Computed values

[r2SCAN, for the best-conducting or the mean polarisation] lutetium bismuth telluride LuBiTe in P4/nmm: ħω_p of the lowest plasmon (most conductive polarisation or polarisation average) = 16.62 eV
[DFT (LDA)] Ga2Hf5N3 in R-3m: attenuation length at a wavelength of 30.4 nm from time-dependent DFT = 7.3 nm, attenuation length at a wavelength of 58.4 nm from time-dependent DFT = 12.4 nm, TDDFT reflectance at 30.4 nm = 2.93 %, TDDFT reflectance at 58.4 nm = 9.9 %
[DFT (r2SCAN)] iron zirconium telluride FeZrTe in F-43m: computed E_gap = 1.35 eV
[r2SCAN+rVV10] thallium zinc sulfide Tl6ZnS4 in P63mc: V/N = 27.9 Å^3/atom
[DFT (r2SCAN)] Ti6BePb2 intermetallic in P-62m: calculated density = 7.24 g/cc, cohesive energy Ec = 4.31 eV/atom, density of states at the Fermi energy = 0.596 per eV per atom
[r2SCAN+rVV10] PbY2Te4 in P2/m: V/N = 35.3 Å^3/atom
[DFT (PBE)] KGeClF2 in P21/m: magnetic moment per atom = 0.00 Bohr magnetons per atom
[DD-r2SCANH with spin-orbit coupling] Sr3BaH4I4 in Pmm2: computed E_gap = 4.67 eV